## Mg3Ge2 (space group P4/mbm)
LDA results
density of states within about 0.4 eV of the Fermi level: 0.288 states/eV per atom

## MnAgIn2Te4 (space group I-42m, no. 121), Cd incorporated on the In sublattice (CdIn), 1-in-8 replacement
PBEsol results
density of states within about 0.4 eV of the Fermi level: 0.285 states/eV per atom
spin polarisation near the Fermi level: -67.53 %
net spin moment of the cell: 17.32 μB
largest spin moment on one atom: 3.989 μB

## PtIn5 (space group I4/mcm, no. 140), neutral vacancy on the In sublattice (VIn) (9-fold site), 24-atom supercell
PBEsol results
remark: doubtful
density of states within about 0.4 eV of the Fermi level: 0.351 states/eV per atom

## ZrPdAg (space group P4/nmm), V substituting for Zr, 1 in 8
HSE06 results
density of states within about 0.4 eV of the Fermi level: 0.391 states/eV per atom

## Ru2Rh3Co5 (space group P3m1, no. 156), Fe incorporated on the Co sublattice (FeCo) (site 5 of 5), dopant: Fe, 5%
r2SCAN results
density of states within about 0.4 eV of the Fermi level: 0.966 states/eV per atom
spin polarisation near the Fermi level: -23.90 %
net spin moment of the cell: 44.79 μB
largest spin moment on one atom: 3.148 μB

## Y2NiGe3 (space group P6/mmm, no. 191), Zn incorporated on the Ni sublattice (ZnNi), 1-in-4 replacement
LDA results
density of states within about 0.4 eV of the Fermi level: 0.384 states/eV per atom

## Sn3Se4 (space group R-3m), neutral Se vacancy (6-fold site), 28-atom cell
r2SCAN+rVV10 results
density of states within about 0.4 eV of the Fermi level: 0.404 states/eV per atom

## PdAl3 (space group Pnma, no. 62), Sn incorporated on the Al sublattice (SnAl) (9-fold site), 1-in-24 replacement
optB88-vdW results
density of states within about 0.4 eV of the Fermi level: 0.263 states/eV per atom

## Zr5BN4 (space group I4/m, no. 87), Ti incorporated on the Zr sublattice (TiZr) (next to 1 B and 5 N), 1-in-15 replacement
HSE06 results
density of states within about 0.4 eV of the Fermi level: 0.231 states/eV per atom

## Fe8Co5Ni3 (space group P4mm, no. 99)
r2SCAN+rVV10 results
density of states within about 0.4 eV of the Fermi level: 0.745 states/eV per atom
spin polarisation near the Fermi level: -63.49 %
largest spin moment on one atom: 3.134 μB

## Ta5MoIr6 (space group Amm2, no. 38), pair in the far arrangement
r2SCAN+SOC results
density of states within about 0.4 eV of the Fermi level: 0.717 states/eV per atom

## La3Ti2N6 (space group I4/mmm, no. 139)
OFR2 results
density of states within about 0.4 eV of the Fermi level: 0.315 states/eV per atom

## MnRuCoSi (space group F-43m, no. 216), neutral vacancy on the Co sublattice (VCo), 32-atom supercell
r2SCAN results
remark: doubtful
density of states within about 0.4 eV of the Fermi level: 0.499 states/eV per atom
spin polarisation near the Fermi level: 65.02 %
net spin moment of the cell: 29.82 μB
largest spin moment on one atom: 3.374 μB

## TiMo3S2Se6 (space group P3m1, no. 156), Ta incorporated on the Mo sublattice (TaMo) (site 2 of 3), 1-in-12 replacement
optB88-vdW results
density of states within about 0.4 eV of the Fermi level: 0.256 states/eV per atom

## Pt7Ni5 (space group P2/m, no. 10), neutral vacancy on the Pt sublattice (VPt) (next to 5 Ni and 7 Pt), 24-atom supercell
OFR2 results
density of states within about 0.4 eV of the Fermi level: 1.358 states/eV per atom
spin polarisation near the Fermi level: -39.80 %
net spin moment of the cell: 11.86 μB
largest spin moment on one atom: 0.871 μB

## Ni2CuBi4 (space group P2_1/m, no. 11), Li incorporated on the Cu sublattice (LiCu), 1-in-4 replacement
HISS results
density of states within about 0.4 eV of the Fermi level: 0.277 states/eV per atom